DFT results

compound; space group; functional; result
Sc4Co2NiZn; R-3m; MACE-MPA-0 (machine-learned potential); "VRH shear modulus G 46.72 GPa; Hill Young's modulus EH 122.0 GPa; stiffness matrix element C11 164.8 GPa; stiffness matrix element C12 75.74 GPa; stiffness matrix element C13 75.46 GPa; stiffness matrix element C33 158.6 GPa"
Ti5Tl3; Cmmm; PET-OMat-S (machine-learned potential); "VRH shear modulus G 26.18 GPa; Hill Young's modulus EH 71.86 GPa; νH 0.372; longitudinal sound velocity vl (polycrystalline) 3.747 km/s; aggregate shear-wave velocity VS 1.691 km/s; Debye temperature derived from elastic moduli 211.6 K"